With HSEsol, we obtain for TiRh7 [Fm-3m] (remark: without LO-TO splitting) a top zone-centre optical mode of 274 cm⁻¹.

With DFT-r2SCAN, we obtain for Ta3Li2 [I4/mmm] (with the lattice vectors of Ta3Cu2) (remark: without LO-TO splitting) a top zone-centre optical mode of 479 cm⁻¹.

Calculations on SrAlO3 [Pm-3m] (under +1.5% shear between [110] and [001]) with DFT-r2SCAN (remark: without LO-TO splitting) yield a top zone-centre optical mode of 632 cm⁻¹.

With PET-OMat-S (machine-learned potential), we obtain for CrMoIr8 [P4/m] (remark: without LO-TO splitting) a top zone-centre optical mode of 230 cm⁻¹.

Calculations on Ti6Al3C2N [Cm] (-1.2% biaxial strain in the (010) plane) with MACE-MPA-0 (machine-learned potential) (remark: without LO-TO splitting) yield a top zone-centre optical mode of 653 cm⁻¹.

Calculations on Ga5P2As2Sb [R3m] with DFT-PBEsol (remark: without LO-TO splitting) yield a top zone-centre optical mode of 358 cm⁻¹.

Calculations on CaMg5P4 [P-3m1] (biaxial ε∥ = +1.6%, (0001) plane) with DFT-HSE06 (remark: without LO-TO splitting) yield a top zone-centre optical mode of 356 cm⁻¹.

With PET-OMat-S (machine-learned potential), we obtain for Cd3ZnSe2Te2 [P3m1] (remark: without LO-TO splitting) a top zone-centre optical mode of 182 cm⁻¹.